Calculated properties

At the HSE06 level, the silver mercury tin selenide Ag2HgSnSe4 [I-4] shows a calculated least direct gap of 0.43 eV. At the r²SCAN's bands fitted to HSE06's (with spin-orbit coupling) level, the strontium tin sulfide SrSnS3 [Pnma] shows a band gap of the bands used, in HSE06 with spin-orbit coupling of 1.62 eV. According to r2SCAN, the strontium vanadium oxide SrV2O6 [Pbcn] has a shear modulus of 47 GPa and a Young's modulus of 123 GPa. At the HSE06+D3 level, Sm2H4Se [R-3m] (remark: 4f moments left out) shows a magnetic moment of 0.00 μB per atom. At the r2SCAN level, HfTi2N [Cmmm] shows a volume of 14.8 Å³ per atom. According to phonons at Γ and the response to a field (r²SCAN), ZnSb2O6 [P42/mnm] has a static permittivity, as AMSET was given it of 11.7 and a polar phonon's effective energy of 69 meV. At the r²SCAN+rVV10 level, the scandium phosphide Sc3P2 [Pnma] shows a formation energy of -1.44 eV per atom. According to r2SCAN, BaSiTeO6 [P312] has a lattice thermal conductivity in its best direction at 300 K by the Boltzmann equation in r2SCAN of 10.58 W/(m K). At the r2SCAN level, the scandium silicide Sc3Si2 [P4/mbm] shows a formation energy of -0.77 eV per atom. At the r2SCAN level, the (100) surface of Mg3TaIr4 [Im-3m] shows a surface energy of 2.56 J/m². At the r²SCAN+U level, the strontium vanadium oxide SrV2O5 [Pmmn] shows a density of 4.19 g/cm³ and an energy above competing phases of -1 meV/atom. At the r²SCAN+D4 level, Sb2Te3 [C2/m] shows a density of 6.15 g/cm³ and an energy above competing phases of 35 meV/atom. In experiments on Sb2Te3 (tetradymite, R-3m), the density is 6.44 g/cm³. At the r²SCAN+rVV10, from the optical spectrum level, Pr2Tb3Ga4 [P21/c] shows a plasma energy of the free electrons of 1.54 eV. According to r2SCAN, the (100) SnHgCu2Se2S2 surface [C2] has an ionization energy of 5.05 eV. At the r2SCAN level, the zirconium silicide Zr5Si3 [I4/mcm] shows a lowest plasma frequency of any direction of 1.94 eV, a highest plasma frequency of any direction of 3.67 eV, a plasma frequency along a of 1.94 eV, a plasma frequency along b of 1.94 eV, a plasma frequency along c of 3.67 eV and a root-mean-square Fermi velocity of 3.17 10⁵ m/s. According to r²SCAN+U, the barium vanadium oxide Ba2V3O9 [P21] has a magnetic moment of 0.00 μB per atom.